Simulation summary

B3LYP-D4/C-PCM run on first intermediate in the aqueous cleavage of the Ge-Ge bond of GeF3-GeH3 (a cluster model of germanium) by HF2⁻, 3 further explicit waters, etchant at 1 mol/L, associative path; at this point: adduct finished: Ge-Ge distance (bond to the leaving group) = 2.441 Å
RPBE at r2SCAN's lattice run on ordered Hf0.5Zr0.5O2 (space group Pc), oxygen vacancy defect adjacent to the hydrogen interstitial, C1-symmetry defect of charge +1 at a 3-fold coordinated oxygen site, polar orthorhombic structure with alternating (001) layers of hafnium and zirconium (remark: the H fills the vacancy; the structure may be metastable in r2SCAN) finished: bond length H-Hf (the shortest at the defect) = 2.095 Å
HSE06 run on N vacancy with added H near the interface of pseudomorphic Al0.25Ga0.75N on GaN(0001), 1.6 Å deep in GaN, interface 1, Ga-face (0001) GaN/Al0.25Ga0.75N (remark: one site in one model; its depth differs with its charge) finished: net spin moment (charge state +1) = 1 μB, length of the H atom's shortest bond, to Ga (charge state +1) = 1.783 Å, intrinsic atomic orbital (IAO) charge of the H atom (charge state +1) = -0.14 e, largest Hirshfeld spin of one atom, on Ga (charge state +1) = 0.22 μB
r2SCAN+rVV10//rev-vdW-DF2 run on bulk solid Ga(CH5N)H3 (CH5N structure in SMILES: CN), molecular crystal, SG C2/c, 4 f.u./primitive cell (remark: the same calculation in rev-vdW-DF2 missed its lab check on differences between like compounds) finished: static sublimation energy (no vibrations) = 81.8 kJ/mol, sublimation enthalpy at 298 K = 76.6 kJ/mol
ωB97M-V//r2SCAN+rVV10 run on Hf(NEtMe)4 adsorbed on a free monolayer of MoS2, intact molecule, surface coverage 0.72 nm^-2 (remark: not checked against measurements) finished: adsorption energy (negative if bound) = -1.03 eV
transition-state theory on r2SCAN+rVV10 run on Cl/Si(001)-(2×1), reaction Sn (second layer) + Si (top layer) → Sn (top layer) + Si (second layer) (direct exchange between the top two layers; the two bonded atoms swap places directly, with no adatom or vacancy to help), in-plane supercell area 2.36 nm² (remark: not checked against measurements) finished: log10 of the rate constant of crossing the barrier in s⁻¹ (400 °C) = -8.4, log10 of the rate constant of crossing the barrier in s⁻¹ (600 °C) = -3.4, log10 of the rate constant of crossing the barrier in s⁻¹ (800 °C) = -0.3, log10 of the rate constant of crossing the barrier in s⁻¹ (1000 °C) = 1.9
LDA run on oxygen-deficient Al-doped rutile TiO2 (2 Ti-site Al and 1 O vacancy in 8 f.u.), single-domain epitaxial (110) film at 0 K, biaxial strain of -2%, fixed cell, most stable of the arrangements tested, Cm phase, ideal rutile frame with a ≤ b (remark: the same calculation in r2SCAN+rVV10 missed its lab check; undoped rutile TiO2 comes out much too soft) finished: permittivity between fields of ±1 MV/cm (normal to the film) = 25.0, polarization induced by 1 MV/cm (normal to the film, in the stiffer sense) = 2.06 μC/cm², energy density stored at 1 MV/cm (normal to the film, in the stiffer sense) = 1.01 J/cm³
r2SCAN+rVV10 run on initially bare CoSi2(111), ending in a Si-Co-Si trilayer, after adsorbing 0.9 H per nm², 1.10 nm² slab cell (remark: from a provisional projection) finished: mean ICOHP of the intact back bonds to Si before the modification (surface Co bonded to 1 H of the added atoms) = -2.06 eV, mean ICOHP of the intact back bonds to Si after the modification (surface Co bonded to 1 H of the added atoms) = -1.85 eV
HSE06 on r2SCAN geometries run on amorphous In-Ga-Zn oxide (In:Ga:Zn = 10:1:1), O atom (bonded to 3 In at 2.09 to 2.21 Å), defect-free, quenched sample 3 (remark: such values missed their lab check; a learned potential made the glass) finished: quadrupole coupling C_Q of ¹⁷O = -4.36 MHz
rev-vdW-DF2 on r2SCAN+rVV10 geometries run on amorphous SiO2 of ordinary density, built by bond switching, one CO2 molecule, at one cell's bottleneck, in a ring of 7 Si and 7 O atoms, centred 2.04 Å from the nearest atom of the undisturbed glass, closest contact C to O 2.38 Å (remark: not checked against measurements; the glass is a bond-switching model) finished: barrier to permeation (highest point of the easiest path through the glass, relative to the free gas) = 1.05 eV, barrier to diffusion (highest point of the easiest path through the glass, relative to the lowest site) = 1.41 eV
rev-vdW-DF2 run on EtSH/Pd(111) (clean surface), intact molecule, surface coverage 0.95 nm^-2 finished: shortest bond from adsorbate S to surface Pd = 2.29 Å
HSE06 on r2SCAN+rVV10 geometries run on B-doped wurtzite GaN with B on 4.17% of cation sites, film orientation (0001), 0% biaxial strain, single quasi-random Ga46B2N48 supercell, lowest unconstrained path located for switching 48 formula units finished: calculated band gap (at the transition state) = 3.28 eV
HSE06 on r2SCAN geometries run on amorphous-phase InGaZnO4, O atom (bonded to 1 In, 1 Ga and 1 Zn; 2.74 Å from the defect) at interstitial H (charge -1; as H on metal; nearest metals Zn at 1.6 Å, Zn at 1.7 Å, Zn at 3.0 Å, Ga at 3.1 Å and Zn at 3.2 Å) (remark: such values missed their lab check; a learned potential made the glass; usually not the lowest form at this charge) finished: quadrupole coupling C_Q of ¹⁷O = 4.63 MHz
ωB97M-V/SMD//B3LYP-D4 run on SiH(GeH3)2-SiH3/F⁻ etch reaction (SiGe cluster model, Si-Si bond breaking, aqueous), extra explicit waters: 3, etchant: 1 M, mechanism: associative (remark: this method missed its lab check) finished: Gibbs energy of the reactant complex relative to the separated reactants (25 °C) = 37.0 kJ/mol, Gibbs energy of the first intermediate relative to the separated reactants (adduct, 25 °C) = 49.8 kJ/mol, Gibbs energy of the second intermediate relative to the separated reactants (with the bond broken and a new group on the center, 25 °C) = 100.8 kJ/mol, Gibbs energy of the third transition state relative to the separated reactants (Si-O forms and H transfer, 25 °C) = 111.6 kJ/mol, Gibbs energy of the product complex relative to the separated reactants (25 °C) = -23.8 kJ/mol
PBE0-D3(BJ)//ωB97X-D3(BJ) run on MoF5···HF complex in the exit channel of the gas-phase abstraction reaction between MoF6 and atomic hydrogen, calculated as a doublet (remark: not checked against measurements) finished: enthalpy at 298 K relative to the separated reactants = -227.4 kJ/mol
HSE06 run on monoclinic hafnium dioxide (space group P21/c), molybdenum interstitial, total spin moment of 1 μB in the -3 charge state and 0 μB in the -4 charge state (remark: one charge is never the lowest (negative U); such values missed their lab check) finished: relaxation energy (charge -3, from the geometry of charge -4) = 0.96 eV, Huang Rhys factor (charge -3, from the geometry of charge -4) = 43, effective phonon energy (charge -3, along the -3/-4 configuration coordinate) = 17 meV, relaxation energy (charge -4, from the geometry of charge -3) = 1.01 eV, Huang Rhys factor (charge -4, from the geometry of charge -3) = 46, effective phonon energy (charge -4, along the -3/-4 configuration coordinate) = 17 meV
B2GP-PLYP-D3(BJ)//ωB97X-D3(BJ) run on gas-phase reaction e + W(PF3) → W⁺ + PF3 + 2e (remark: not checked against measurements; a ground state's spin is unsure) finished: thermochemical threshold energy at 0 K = 8.68 eV
B2GP-PLYP-D3(BJ)//ωB97X-D3(BJ) run on dissociative ionization of gas-phase C2H6 by electron impact to give C2H5⁺ + H + 2e⁻, parent molecule: ethane (remark: this method's mean absolute error is over its lab check's limit) finished: thermochemical threshold energy at 0 K = 12.28 eV
HSE06 (relaxed in HSE06) run on O_i defect in amorphous In-Ga-Zn oxide, cation ratio In:Ga:Zn = 1:1:2, at a site where it rests at charge 0 as a peroxide ion, with O bonded to Ga at 1.97 Å, Ga at 2.05 Å, and O bonded to Ga at 1.92 Å, Zn at 1.95 Å, Fermi level at the conduction band minimum, against ½O2 (remark: a learned potential made the glass; not checked against measurements, and a related check on crystals missed; one site in one model; includes a lasting rearrangement of the glass) finished: formation energy (charge -1) = 0.42 eV, formation energy (charge -2) = -0.78 eV
B2GP-PLYP-D3(BJ)//ωB97X-D3(BJ) run on the gas-phase dissociative electron attachment e⁻ + IrOCl → IrO⁻ + Cl (remark: not checked against measurements) finished: thermochemical threshold energy at 0 K = 2.24 eV
r2SCAN+rVV10 run on monoclinic (P21/c) HfO2 with Lu on 12.5% of the cation sites and compensating vacancies on 3.12% of the O sites, stress-free, one quasi-random Hf28Lu4O62 cell finished: effective coordination number of Lu = 6.5, mean bond length of Lu = 2.219 Å, effective coordination number of Hf = 6.5, mean bond length of Hf = 2.119 Å, effective coordination number of O = 3.4, mean bond length of O = 2.129 Å
r2SCAN+rVV10 run on fluorinated bixbyite Y2O3(111) with 3.1 F/nm², reaction Y* + 3 F* + HCl(g) → Y vacancy + YF2Cl(g) + HF(g) at a top Y atom (originally bonded to 3 O and 3 F), 1.94 nm² slab cell (remark: this method missed its lab check on which materials etch) finished: overall reaction energy per atom removed = 8.74 eV
r2SCAN+rVV10 run on vitreous La2Si2O7, reaction La-O + HF → La-F + H-O of one molecule with one La-O bond, one typical site with d(La–O) = 2.46 Å, CN(attacked La) = 6 O, CN(leaving O) = 1 Si + 2 La, angles at O = 120° and 132° to this bond (remark: a learned potential made the glass; other bonds change too; the molecule falls apart with no barrier) finished: zero-point correction to the reaction energy (from the free gas and the empty glass) = 0.11 eV
rev-vdW-DF2 run on boron replacing one ruthenium atom in the topmost atomic plane of the aluminum/ruthenium-terminated (110) surface of RuAl, off-site relaxation of B finished: height of B above the clean surface's top atoms = -0.48 Å, displacement of B from the lattice site = 1.31 Å, distance from B to the nearest Ru = 2.00 Å, distance from B to the nearest Al = 2.12 Å, Bader charge of B = -0.71 e, largest displacement of a host atom = 0.59 Å
transition-state theory on r2SCAN+rVV10 run on a-TiO2 slab with 4.1 surface OH per nm², reaction O-[C4H12NSi]* + Ti(NMe2)4 → O-Ti(NMe2)3* + [C4H12NSi]NMe2* (Ti(NMe2)4 = tetrakis(dimethylamido)titanium) at a full inhibitor layer of bis(dimethylamino)dimethylsilane (bound by SiMe2(NMe2)2 + H* → SiC4H12N* + C2H7N; 2.0 per nm²), lateral cell area 1.46 nm², under 10 Pa of gas (remark: not checked against measurements; from a constrained structure, not a true saddle; one patch of a glass that a learned potential made; the product can fall back, so it assumes a further step that takes 1 s; the true top may be higher; with estimated vibrations) finished: log10 of the net rate per site in s⁻¹, ignoring competing reactions (150 °C) = -16.2, log10 of the net rate per site in s⁻¹, ignoring competing reactions (250 °C) = -16.8, log10 of the net rate per site in s⁻¹, ignoring competing reactions (350 °C) = -17.2
HSE06 run on α-germanium monotelluride, boron interstitial (remark: a lower state may be missing; spin-orbit coupling matters here, and is left out; this method missed its lab check) finished: transition level above valence band (0/-2) = 0.28 eV, transition level below conduction band (0/-2) = 0.44 eV
r2SCAN + Boltzmann transport with a constant mean free path run on Rh2LaGe2 (space group I4/mmm), cell and coordinates from the r²SCAN meta-GGA (remark: this method missed its lab check; a component's sign depends on the scattering that is assumed; the bands' parts of the mean Hall coefficient nearly cancel, so unequal scattering could change even its sign; so anisotropic that a polycrystal's value can lie far from the mean) finished: ordinary weak-field Hall coefficient at 295 K (negative if electron-like) (field along a) = 3.25 ×10⁻¹⁰ m³/C, ordinary weak-field Hall coefficient at 295 K (negative if electron-like) (field along c) = -5.13 ×10⁻¹⁰ m³/C, ordinary weak-field Hall coefficient at 295 K (negative if electron-like) (averaged over directions) = 0.455 ×10⁻¹⁰ m³/C
r2SCAN run on oxygen vacancy near the a-ZrO2/a-Al2O3 interface, 0.6 Å from interface 2 in a-ZrO2, coordinated by 1 Al and 3 Zr (remark: one site in one model; shallow levels aren't counted; a nearby site is lower; a lower state of another sort isn't counted; a lower structure may be missing) finished: stable charge with the Fermi level at the VBM of amorphous ZrO2 = 2 e, stable charge with the Fermi level at the CBM of amorphous ZrO2 = 0.00 e
B2GP-PLYP-D3(BJ)//ωB97X-D3(BJ) run on gas-phase dissociative electron attachment e⁻ + EtNH2 → CH2NH2 + CH3⁻, parent molecule: ethylamine (remark: not checked against measurements) finished: thermochemical threshold energy at 0 K = 3.42 eV
r2SCAN+rVV10 on rescaled rev-vdW-DF2 geometries run on Si-terminated tetragonal MoSi2(112) with one Mo atom 3.1 Å below the surface replaced by Sn (remark: the same calculation in rev-vdW-DF2 missed its lab check on pure metals; metastable, as a structure with a displaced host atom lies lower) finished: substitution energy (Sn taken from solid α-Sn, Mo returned to solid Mo) = 4.70 eV, segregation energy (from the like site 5.0 Å deep, negative if this site is favored) = -0.73 eV
PBEsol run on Sn_6 on tetragonal W2N (β-Mo2N type), clean (001) surface, non-reacted adsorption configuration (remark: the same calculation in r2SCAN+rVV10 missed its lab check; the surface is metastable, as it has a lower form) finished: energy of the heaped or upright form less the flat-lying form = 0.02 eV
harmonic transition-state theory on r2SCAN+rVV10//rev-vdW-DF2 run on iodine transfer from adsorbed SiI2N(C(CH3)(NCH3))(CH3) to the Ni/Si-terminated NiSi(111) surface leaving adsorbed SiIN(C(CH3)(NCH3))(CH3) (remark: the same calculation in rev-vdW-DF2 missed its lab check on barriers) finished: log10 of the forward rate constant in s⁻¹ (200 °C) = 11.0, log10 of the forward rate constant in s⁻¹ (300 °C) = 11.2, log10 of the forward rate constant in s⁻¹ (400 °C) = 11.4, log10 of the backward rate constant in s⁻¹ (300 °C, per site at unit coverages) = 6.0